Computed values

triclinic K₃Cd₃OCl₈ (#1) (pair in the far arrangement) was studied in GGA-PBEsol, where its shortest O–O distance equals 4.047 Å.
trigonal Ga₃B₁₅P₁₆O₂ (#143) (pair in the far arrangement) was studied in r²SCAN, where its shortest O–O distance equals 6.235 Å.